tetragonal GaMnMgO4 (P4122, tetragonal)
functional: r2SCAN+U
dNN(Mn–O): 1.93 Å
dNN(Ga–O): 1.94 Å
dNN(Mg–O): 1.96 Å

tetragonal ZrInTe (P4/nmm, tetragonal)
functional: r2SCAN
first-neighbor distance r(In–In): 2.85 Å
dNN(Zr–Te): 3.01 Å

orthorhombic AlGaCu2Ca (Imm2, orthorhombic)
functional: r2SCAN
dNN(Cu–Al): 2.44 Å
dNN(Cu–Ga): 2.44 Å
dNN(Ca–Cu): 3.05 Å

monoclinic RbGeP (Cm, monoclinic)
functional: r2SCAN+rVV10
first-neighbor distance r(P–P): 2.21 Å
dNN(Ge–P): 2.39 Å
dNN(Rb–Ge): 3.45 Å
dNN(Rb–P): 3.45 Å

monoclinic Al3Ga2Sr2 (C2/m, monoclinic)
functional: r2SCAN
first-neighbor distance r(Al–Al): 2.57 Å
dNN(Ga–Al): 2.61 Å
dNN(Sr–Ga): 3.31 Å

Y8Pd2Pt (C2/m)
functional: r2SCAN
dNN(Y–Pd): 2.80 Å
dNN(Y–Pt): 2.97 Å

hexagonal NbK3F8 (P63mc, hexagonal)
functional: r2SCAN
dNN(Nb–F): 1.95 Å
dNN(K–F): 2.63 Å

monoclinic PuSrI4 (C2/m, monoclinic)
functional: r2SCAN+rVV10
dNN(Pu–I): 3.22 Å
dNN(Sr–I): 3.27 Å

triclinic K2Fe(SO4)2·2H2O (P-1, triclinic)
functional: r2SCAN+U
dNN(H–O): 0.97 Å
dNN(S–O): 1.47 Å
dNN(Fe–O): 2.10 Å
dNN(K–O): 2.75 Å

monoclinic Rb2CsGe2Cl7 (C2/m, monoclinic)
functional: r2SCAN+rVV10
dNN(Ge–Cl): 2.40 Å
dNN(Rb–Cl): 3.21 Å
dNN(Cs–Cl): 3.72 Å

monoclinic VPd2Se3 (P21/m, monoclinic)
functional: r2SCAN+rVV10
dNN(V–Se): 2.41 Å
dNN(Pd–Se): 2.46 Å

monoclinic CeSrTl2S4 (P2/m, monoclinic)
functional: r2SCAN+rVV10
dNN(Ce–S): 2.69 Å
dNN(Sr–S): 2.95 Å
dNN(Tl–S): 3.14 Å

tetragonal AuRh2Y2 (P4/mbm, tetragonal)
functional: r2SCAN
first-neighbor distance r(Rh–Rh): 2.73 Å
dNN(Y–Rh): 2.76 Å
dNN(Rh–Au): 2.84 Å

triclinic Ca2Sr13 (P-1, triclinic)
functional: r2SCAN
dNN(Sr–Ca): 4.17 Å
first-neighbor distance r(Sr–Sr): 4.18 Å

orthorhombic Sn2Ag5Ba (Immm, orthorhombic)
functional: r2SCAN
dNN(Ag–Sn): 2.71 Å
first-neighbor distance r(Ag–Ag): 2.73 Å
dNN(Ba–Sn): 3.54 Å

cubic Zn2Nb3N (P4132, cubic)
functional: r2SCAN
dNN(Nb–N): 2.18 Å
first-neighbor distance r(Zn–Zn): 2.58 Å

rhombohedral YFrTe2 (R-3m, rhombohedral)
functional: r2SCAN+rVV10
dNN(Y–Te): 3.11 Å
dNN(Fr–Te): 3.84 Å

Mn2Si2O7 (Cmcm)
functional: r2SCAN+U
dNN(Si–O): 1.57 Å
dNN(Mn–O): 1.83 Å

tetragonal AlFeZr4 (P4/mcc, tetragonal)
functional: r2SCAN
first-neighbor distance r(Al–Al): 2.68 Å
first-neighbor distance r(Fe–Fe): 2.68 Å
dNN(Zr–Fe): 2.78 Å

orthorhombic YLaS3 (Pnma, orthorhombic)
functional: r2SCAN
dNN(Y–S): 2.76 Å
dNN(La–S): 2.87 Å

cubic ZnAuTi6 (Pm-3, cubic)
functional: r2SCAN
first-neighbor distance r(Ti–Ti): 2.53 Å
dNN(Ti–Au): 2.83 Å
dNN(Ti–Zn): 2.83 Å

orthorhombic MoV (Cmmm, orthorhombic)
functional: r2SCAN
dNN(V–Mo): 2.61 Å

tetragonal Rh2NbCa (P4/mmm, tetragonal)
functional: r2SCAN
dNN(Nb–Rh): 2.67 Å
dNN(Ca–Rh): 3.14 Å

cubic Sn3Ga2In (Pn-3m, cubic)
functional: r2SCAN
dNN(Ga–Sn): 2.95 Å
dNN(In–Ga): 2.95 Å

tetragonal AuPd2Mg2Sc5 (P4/mbm, tetragonal)
functional: r2SCAN
dNN(Sc–Pd): 2.67 Å
dNN(Sc–Au): 2.89 Å
dNN(Mg–Pd): 3.09 Å

Sr2InSn2 (C2/m)
functional: r2SCAN
dNN(In–Sn): 2.98 Å
first-neighbor distance r(Sn–Sn): 3.01 Å
dNN(Sr–Sn): 3.35 Å

orthorhombic Fe5SrP3 (Cmcm, orthorhombic)
functional: r2SCAN
dNN(Fe–P): 2.27 Å
first-neighbor distance r(Fe–Fe): 2.39 Å
dNN(Sr–P): 3.06 Å

tetragonal Sn2ZnLu (P4/nmm, tetragonal)
functional: r2SCAN
dNN(Zn–Sn): 2.79 Å
first-neighbor distance r(Sn–Sn): 3.03 Å
dNN(Lu–Sn): 3.10 Å

Ag9In2Bi (P4/mmm)
functional: r2SCAN
dNN(Ag–In): 2.94 Å
first-neighbor distance r(Ag–Ag): 2.96 Å
dNN(Ag–Bi): 2.98 Å

monoclinic RhPSe (P21/c, monoclinic)
functional: r2SCAN
dNN(Rh–P): 2.31 Å
dNN(P–Se): 2.33 Å

monoclinic Mo2Ba4LiN7 (P2/c, monoclinic)
functional: r2SCAN
dNN(Mo–N): 1.82 Å
dNN(Li–N): 1.96 Å
dNN(Ba–N): 2.70 Å

monoclinic YGeCl5 (C2/c, monoclinic)
functional: r2SCAN+rVV10
dNN(Ge–Cl): 2.42 Å
dNN(Y–Cl): 2.59 Å